HSE06 run on monoclinic GeSi4C [Cm] finished: volume = 17.1 Å^3/atom
PBEsol run on orthorhombic Ta2Au3 [Fmmm] finished: mean density of states in a window of roughly ±0.4 eV centred on EF = 0.654 states/eV per atom, ω_max(Γ) of the simulation cell = 170.8 cm^-1